Computed values

BCuPbS3 (space group No. 198) by r²SCAN+rVV10 → density 4.78 g/cm³, energy above competing phases 128 meV/atom, cohesive energy 4.18 eV/atom
Ag2Br4Zn (space group No. 227) by GGA-PBEsol → density 5.59 g/cm³
CCl2Lu2 (space group No. 166) by optB86b-vdW → density 7.15 g/cm³, energy above competing phases -42 meV/atom
vacancy-ordered double perovskite Cl6K2Pd (space group No. 225) by r²SCAN+rVV10 → density 2.97 g/cm³, cohesive energy 3.04 eV/atom
Ba2LiLuSi2 (space group No. 49) by r²SCAN+rVV10 → density 4.83 g/cm³, energy above competing phases 21 meV/atom, cohesive energy 3.91 eV/atom, states at Fermi level 0.03 per eV per atom
IrLi2 (space group No. 191) by GGA-PBE → density 8.51 g/cm³, energy above competing phases -38 meV/atom, cohesive energy 3.72 eV/atom, states at Fermi level 0.21 per eV per atom
SnTe (space group No. 62) by r²SCAN+rVV10 → density 6.35 g/cm³, energy above competing phases 13 meV/atom, cohesive energy 3.26 eV/atom; vs experiment: SnTe (Fm-3m): cohesive energy = 568 kJ/mol (heats of formation); SnTe (cubic, Fm-3m): density = 6.5 g/cm³ (298 K)
PtTl2 (space group No. 225) by r²SCAN+rVV10 → density 13.91 g/cm³, energy above competing phases 19 meV/atom, cohesive energy 3.72 eV/atom, states at Fermi level 0.35 per eV per atom
AlCu2 (space group No. 139) by r²SCAN → density 6.96 g/cm³, energy above competing phases 10 meV/atom, cohesive energy 4.02 eV/atom, states at Fermi level 0.22 per eV per atom
LiNaO4Sc2 (space group No. 166) by r²SCAN → density 3.51 g/cm³, energy above competing phases 24 meV/atom, cohesive energy 5.92 eV/atom
TbPtP (space group P-6m2) by GGA-PBEsol → density 11.45 g/cm³, states at Fermi level 0.40 per eV per atom
SrLaRh2Si2 (space group P4/nmm) by r²SCAN+rVV10 → density 5.90 g/cm³, energy above competing phases 44 meV/atom, cohesive energy 5.47 eV/atom, states at Fermi level 0.55 per eV per atom
BGeO5Tl (space group No. 15) by r²SCAN → density 7.74 g/cm³, cohesive energy 4.98 eV/atom
Cs3RbH4 (space group Im-3m) by r²SCAN+rVV10 → density 3.95 g/cm³, energy above competing phases 14 meV/atom, cohesive energy 1.85 eV/atom
CsNi2Si2 (space group I4/mmm) by GGA-PBE → density 4.49 g/cm³, cohesive energy 4.02 eV/atom, states at Fermi level 0.54 per eV per atom
TaReO6 (space group R-3) by r²SCAN+rVV10 → density 7.55 g/cm³, energy above competing phases 29 meV/atom, cohesive energy 6.45 eV/atom
AsO5Sb (space group No. 62) by r²SCAN+rVV10 → density 5.07 g/cm³, energy above competing phases 19 meV/atom, cohesive energy 4.29 eV/atom
Ba2HfS4 (space group No. 139) by r²SCAN+rVV10 → density 5.06 g/cm³, energy above competing phases 1 meV/atom, cohesive energy 5.61 eV/atom
KCu3S2 (space group C2/m) by r²SCAN → density 4.31 g/cm³, cohesive energy 3.62 eV/atom; vs experiment: KCu3S2 (CsAg3S2 type, C2/m): density = 4.46 g/cm³ (X-ray density, X-ray diffraction)
TbW2Si2C (space group P4/mmm) by GGA-PBEsol → density 10.71 g/cm³, states at Fermi level 0.40 per eV per atom
GdHSe (space group No. 187) by r²SCAN → density 7.63 g/cm³, energy above competing phases -103 meV/atom, cohesive energy 4.60 eV/atom
C15 CaAl2 (space group Fd-3m) by GGA-PBE → density 2.43 g/cm³, cohesive energy 3.25 eV/atom, states at Fermi level 0.45 per eV per atom; vs experiment: density = 2.405 g/cm³ (X-ray density)
I2Pb (space group No. 59) by rev-vdW-DF2 → density 5.87 g/cm³, energy above competing phases 45 meV/atom; vs experiment: I2Pb (hexagonal, layered, P-3m1): density = 6.2 g/cm³
Cl5Cs3Mg (space group No. 140) by r²SCAN+rVV10 → density 3.28 g/cm³, energy above competing phases 17 meV/atom, cohesive energy 3.52 eV/atom
ClO2SbZn (space group No. 63) by r²SCAN+rVV10 → density 3.99 g/cm³, energy above competing phases 79 meV/atom, cohesive energy 3.73 eV/atom
Be2CeN2 (space group No. 139) by r²SCAN → density 6.29 g/cm³, energy above competing phases 154 meV/atom, cohesive energy 5.38 eV/atom, states at Fermi level 0.38 per eV per atom
CaO3PdSr (space group No. 44) by r²SCAN+rVV10 → density 5.61 g/cm³, energy above competing phases 39 meV/atom, cohesive energy 5.21 eV/atom
Ba2CsH5Pd (space group No. 140) by r²SCAN → density 4.89 g/cm³, cohesive energy 2.77 eV/atom
ClHoO4W (space group No. 12) by r²SCAN → density 6.19 g/cm³, energy above competing phases -17 meV/atom
C2Sn3Y7 (space group No. 139) by r²SCAN → density 5.55 g/cm³, energy above competing phases -1 meV/atom, cohesive energy 5.30 eV/atom, states at Fermi level 0.36 per eV per atom
O16PbSi4Zr3 (space group No. 115) by r²SCAN+rVV10 → density 5.32 g/cm³, energy above competing phases 25 meV/atom, cohesive energy 6.67 eV/atom
BiO6SbSr (space group No. 149) by r²SCAN+rVV10 → density 6.30 g/cm³, energy above competing phases 27 meV/atom, cohesive energy 4.55 eV/atom